Simulation summary

When the gas-phase ion-pair formation e⁻ + GaF2Cl → GaFCl⁺ + F⁻ + e⁻ is calculated with r2SCAN-D4//ωB97X-D3(BJ) (remark: not checked against measurements), the thermodynamic threshold energy at 0 K is 10.56 eV.

We ran B3LYP-D4/C-PCM on the third intermediate in the aqueous cleavage of the Si-O bond of SiF2-O in the ring SiF2O(SiH2O)4 (a cluster model of SiO2) by F⁻ (3 further explicit waters, etchant at 1 mol/L, associative path; at this point: adduct) and found that its distance between the central Si and the leaving O is 1.979 Å.

We ran r2SCAN+rVV10 on SiH2(NHtBu)2 adsorbed on a free monolayer of MoS2 (coverage 0.72 per nm², intact) and found that its shortest adsorbate-surface H(ads)···S(surf) contact (non-bonded) is 2.75 Å.

We ran rev-vdW-DF2 on the surface reaction SiBr₂CH₃(ad) → CH₃(ad) + SiBr₂(ad) on Si-terminated TiSi₂(021) (C49 phase, axis order a < c < b) (remark: a lower path, on which other bonds change too, may exist) and found that its stretched C-Si bond length in the TS geometry (bond breaking) is 2.18 Å, its ν‡ (magnitude of the imaginary frequency, fixed slab) is 226 cm^-1, its Q_ads^TS (Bader, net) is -0.54 e and its ZPE correction to Ea,fwd is -0.09 eV.

When a Zn atom (bonded to 4 O; 3.47 Å from the defect) at an O vacancy (charge 0; the missing O was bonded to 1 In, 1 Ga and 2 Zn; nearest metals Ga at 1.5 Å, In at 2.0 Å, Zn at 2.1 Å, Zn at 2.8 Å and Zn at 2.9 Å) in amorphous 5:1:6 indium-gallium-zinc oxide is calculated with r²SCAN (remark: such values missed their lab check; a learned potential made the glass), the ⁶⁷Zn NQCC (C_Q) is -16.1 MHz and the EFG asymmetry parameter η is 0.71.

When the step from cyclo[C(CHCH₂)CHCHCHCH]* and O* (initial state) to cyclo[C(CHCH)CHCHCHCH]* and OH* (final state) on the Rh(111) facet is calculated with RPBE//rev-vdW-DF2, the ETS − EIS, with the reactants adsorbed separately as the initial state is 1.64 eV.

We ran optB88-vdW//r2SCAN+rVV10 on dimethylbis(methylcyclopentadienyl)hafnium adsorbed on methylated a-SiO₂ (SiOCH model) with 2.8 Si-CH₃ and 1.4 OH per nm² (1.45 nm² cell) (remark: not checked against measurements; one patch of a glass that a learned potential made; the slab may have a lower form) and found that its molecular E_ads, negative for exothermic adsorption is -1.02 eV.

When an O atom (bonded to 2 In, 1 Ga and 1 Zn; 3.54 Å from the defect) at an O vacancy (charge 0; the missing O was bonded to 3 In and 1 Zn; nearest metals In at 1.3 Å, In at 2.1 Å, Zn at 2.2 Å, In at 2.9 Å and Ga at 3.0 Å) in amorphous InGaZnO4 is calculated with r²SCAN (remark: not checked against measurements; a learned potential made the glass; with the core hole its sign may differ), the O 1s XPS binding energy shift (initial-state approximation) referenced to the mean of all O sites in the defect-free film is 0.52 eV and the initial-state O 1s core-level binding energy shift relative to the same atom in the defect-free structure is 0.04 eV.